DFT results

Q: What does HSE give for tetragonal Pd₄CuAgAu₂ (space group P4/mmm)?
A: The calculated VBM–CBM gap is 0.00 eV.

Task: estimate the r2SCAN+rVV10 result for rhombohedral AgBi₂US₆ (space group R3).
Answer: calculated VBM–CBM gap 1.41 eV

Q: What does r2SCAN+rVV10 give for RbTlCu2Cl4 (space group I222)?
A: The calculated VBM–CBM gap is 2.78 eV.

Q: What does HSE give for Tl3PaPu2S6 (space group C2/m)?
A: The calculated VBM–CBM gap is 0.85 eV.

Task: estimate the HSE result for monoclinic CaCe(CO₃)₂F (space group C2/c).
Answer: calculated VBM–CBM gap 4.70 eV

Task: estimate the r²SCAN result for hexagonal YAuZn₄ (space group P6̄m2).
Answer: calculated VBM–CBM gap 0.00 eV

Q: What does HSE give for trigonal AcNiRuO₆ (space group P312)?
A: The calculated VBM–CBM gap is 2.25 eV.

Task: estimate the r2SCAN+rVV10 result for InSbI4 (space group C2/m).
Answer: calculated VBM–CBM gap 0.89 eV